Calculated properties

Si, vacancy-gallium pair (V_Si–Ga_Si), charge -1, spin 1, about C3v symmetry, nucleus: Si with 4 Si at 2.35 to 2.37 Å, 2.37 Å from the atom with the most spin, mean of 6 alike
functional: r2SCAN on HSE06 geometries
remark: the isotropic part lacks core polarization
Si-29 contact hyperfine constant: -9.38 MHz
²⁹Si dipolar hyperfine coupling T (A∥ = a_iso + 2T): -2.11 MHz